First-principles data

| Crystal | Space group | Case | Functional | Result |
|---|---|---|---|---|
| LaBrI₂ | Cmcm, No. 63 | -3% biaxial strain in the (010) plane | r²SCAN+D4 | calculated direct band gap 2.572 eV |
| W2TiSiC4 | P3m1 | - | HISS | atomic volume 12.0 Å^3/atom |